{"formula": "a single Ir adatom on Cu(111) under 3% of biaxial tension", "xc": "r2SCAN+rVV10", "remark": "functionals disagree on its spin", "minimum adatom–Cu distance in the ground-state adsorption geometry [angstrom]": 2.33, "adatom height at the lowest-energy site, relative to the outermost atom of the clean surface [angstrom]": 1.67, "Bader charge at the lowest-energy site [e]": -0.44, "magnitude of the adatom's Hirshfeld magnetic moment (spin only) at the lowest-energy site [μB]": 1.07}